First-principles data

(11-20) rhombohedral copper aluminum diselenide surface (R3m), 5.9 Å slab
functional: r2SCAN
surface formation energy: 0.36 J/m^2

CsRbGd2Se4 (P2/m)
functional: PBEsol
calculated density: 5.656 g/cm3
⟨dNN⟩: 3.032 Å
average distance from Rb to its 6 nearest neighbors: 3.470 Å
average distance from Cs to its 6 nearest neighbors: 3.484 Å

(0 1 0) orthorhombic Ti2Hf3C2N3 surface (Imm2), 8.9 Å slab
functional: HSE12
remark: doubtful
DOS within ~0.2 eV of EF: 0.154 states/eV per atom

orthorhombic Zn2CuPd6 (Fmmm)
functional: PBEsol
remark: without LO-TO splitting
highest-frequency Γ mode without LO–TO splitting: 224 cm^-1

orthorhombic ZrSi2C3 (Pmm2), neutral V_C defect (site 4 of 4), supercell of 48 atoms
functional: r2SCAN
average outward movement of the atoms coordinating the defect site: 0.240 Å
largest displacement magnitude among host-lattice atoms: 0.395 Å

trigonal In2PAs (P3m1)
functional: HSE06
calculated widest band gap in the vicinity of the Fermi level: 0.758 eV
calculated electronic gap between occupied and empty levels: 0.758 eV

rhombohedral Al2In6P7Sb (R3m), neutral P_In defect (site 4 of 6), vs. pure elements, 48 atoms/cell
functional: PET-OMat-S+D3(BJ) (machine-learned potential)
E_form: 0.81 eV

tetragonal FeMnSi2 (P4/mmm), neutral Si_Fe defect, supercell of 32 atoms
functional: rSCAN
remark: doubtful: a missing or small moment may come from starting with too little spin, or none
DOS within ~0.4 eV of EF: 0.584 states/eV per atom

rhombohedral InScSe2 (R3m), As_Se defect (site 1 of 2), 1 in every 26 substituted
functional: optB88-vdW
remark: doubtful: it includes the strain energy of another functional's geometry
substitution energy: 1.94 eV

Cd3Hg2Te5 (Cm), neutral Cd vacancy (site 2 of 3), 30-atom cell
functional: r2SCAN
average outward movement of the atoms coordinating the defect site: -0.247 Å
largest displacement magnitude among host-lattice atoms: 0.311 Å

Y5PdAl4 (P4/mmm), (110) surface, 5.0 Å film
functional: r2SCAN
⟨dNN⟩: 2.986 Å
slab thickness between the outermost nuclei: 3.524 Å
minimum nearest-neighbour distance: 2.771 Å

(0 0 1) monoclinic SnMgGe2O6 surface (C2/c), 5.4 Å slab
functional: HSE06
E_vac − E_VBM: 7.01 eV

Mg2Sc3Ag (P4/mmm)
functional: rSCAN
DOS within ~0.4 eV of EF: 0.942 states/eV per atom

monoclinic Sn4AsTe2S (P2/m)
functional: r2SCAN
DOS within ~0.4 eV of EF: 0.354 states/eV per atom

NbV4Pt5 (P4/mmm), (101) surface, 10.7 Å film
functional: r2SCAN
remark: doubtful: the cells may differ in a second way, such as a distortion that only some of them made, so their differences needn't come from the stated change
surface formation energy: 2.67 J/m^2

ScAgSn (P63mc), (10-10) surface, 15.8 Å film
functional: HSE06
calculated bandgap: 0.00 eV